First-principles data

DFT-r2SCAN run on Al2Ge (Pmma, No. 51) finished: crystallographic density Dx = 3.77 g/cc, energy relative to competing phases = 80 meV per atom, cohesion energy = 3.61 eV per atom, total DOS at the Fermi energy = 0.33 per eV per atom
r2SCAN+rVV10 run on Hg2O3Zn (Pc, No. 7) finished: crystallographic density Dx = 9.83 g/cc, energy relative to competing phases = 28 meV per atom, cohesion energy = 2.78 eV per atom
r2SCAN+rVV10 run on MgMnSe6Ta2 (Imm2, No. 44) finished: crystallographic density Dx = 7.01 g/cc, energy relative to competing phases = 55 meV per atom, cohesion energy = 4.81 eV per atom, total DOS at the Fermi energy = 0.22 per eV per atom
r2SCAN+rVV10 run on BeHg3S4 (I-42m, No. 121) finished: crystallographic density Dx = 6.95 g/cc, energy relative to competing phases = 52 meV per atom, cohesion energy = 2.74 eV per atom
DFT-r2SCAN run on MgCr2S4 (magnesium thiochromite) (Fd-3m, No. 227) finished: crystallographic density Dx = 3.23 g/cc, energy relative to competing phases = -23 meV per atom, cohesion energy = 4.18 eV per atom
DFT-r2SCAN run on Sc6Ru8Ir8Si7 (Fm-3m) finished: crystallographic density Dx = 10.63 g/cc, cohesion energy = 6.42 eV per atom, total DOS at the Fermi energy = 0.447 per eV per atom
DFT-r2SCAN run on FeO2Tl (P21, No. 4) finished: crystallographic density Dx = 6.48 g/cc, energy relative to competing phases = 25 meV per atom, cohesion energy = 4.44 eV per atom
DFT-r2SCAN run on Al2Ca4Cu3Nd4O16 (I4/mmm, No. 139) finished: crystallographic density Dx = 5.71 g/cc, energy relative to competing phases = 85 meV per atom
DFT-r2SCAN run on K11O16P4Rb3Se3 (P1, No. 1) finished: crystallographic density Dx = 2.91 g/cc, energy relative to competing phases = 42 meV per atom, cohesion energy = 4.26 eV per atom
DFT-r2SCAN run on AgSiZr2 (I4/mcm, No. 140) finished: crystallographic density Dx = 6.87 g/cc, energy relative to competing phases = 231 meV per atom, cohesion energy = 5.12 eV per atom, total DOS at the Fermi energy = 0.85 per eV per atom
DFT-r2SCAN run on Li5NbO4 (P21/m, No. 11) finished: crystallographic density Dx = 3.74 g/cc, energy relative to competing phases = 61 meV per atom, cohesion energy = 4.74 eV per atom
r2SCAN+U run on Nb2VO5 (P21/c) finished: crystallographic density Dx = 5.79 g/cc, total DOS at the Fermi energy = 0.072 per eV per atom
DFT-r2SCAN run on BaFeSn (Pmma, No. 51) finished: crystallographic density Dx = 5.75 g/cc, energy relative to competing phases = 72 meV per atom, cohesion energy = 3.81 eV per atom, total DOS at the Fermi energy = 0.47 per eV per atom
r2SCAN+U run on NiIn2GeO6 (R3) finished: crystallographic density Dx = 6.92 g/cc, energy relative to competing phases = 51 meV per atom
r2SCAN+U run on CoCuF7Sc (P-1, No. 2) finished: crystallographic density Dx = 4.04 g/cc, energy relative to competing phases = 26 meV per atom
DFT-r2SCAN run on beta-tellurium(VI) oxide finished: crystallographic density Dx = 6.32 g/cc, energy relative to competing phases = -52 meV per atom, cohesion energy = 3.63 eV per atom; vs lab value: density = 5.07 g/cm³
DFT-r2SCAN run on AlGe5 (Cmcm, No. 63) finished: crystallographic density Dx = 4.88 g/cc, energy relative to competing phases = 19 meV per atom, cohesion energy = 3.81 eV per atom, total DOS at the Fermi energy = 0.09 per eV per atom
DFT-r2SCAN run on C11b Ni2Ta finished: crystallographic density Dx = 12.80 g/cc, cohesion energy = 6.07 eV per atom, total DOS at the Fermi energy = 0.392 per eV per atom
DFT-r2SCAN run on BiN11Ti11 (P4/nmm, No. 129) finished: crystallographic density Dx = 6.05 g/cc, energy relative to competing phases = 38 meV per atom, cohesion energy = 6.45 eV per atom, total DOS at the Fermi energy = 0.40 per eV per atom
r2SCAN+U run on post-spinel Mn2NaO4 finished: crystallographic density Dx = 4.61 g/cc, energy relative to competing phases = -19 meV per atom
DFT-r2SCAN run on BaF2HMnO2PY2 (P63mc, No. 186) finished: crystallographic density Dx = 4.84 g/cc, cohesion energy = 5.45 eV per atom
DFT-r2SCAN run on BaCu3O5Sb (P2/c, No. 13), no spin finished: crystallographic density Dx = 5.95 g/cc, cohesion energy = 4.47 eV per atom
r2SCAN+rVV10 run on Ag2CuPO4 (P21/c) finished: crystallographic density Dx = 6.29 g/cc, energy relative to competing phases = 78 meV per atom, cohesion energy = 4.44 eV per atom
r2SCAN+U run on CoF6Nb (P-1, No. 2) finished: crystallographic density Dx = 4.34 g/cc, energy relative to competing phases = 62 meV per atom